Computed values

Calculations on Ca$_{2}$LaIr intermetallic (Pnma) with DFT-r2SCAN yield a real relative permittivity (n² − k²) at 633 nm of -2.1 and an absorptive part ε$_{2}$ of the complex permittivity for 633 nm light of 14.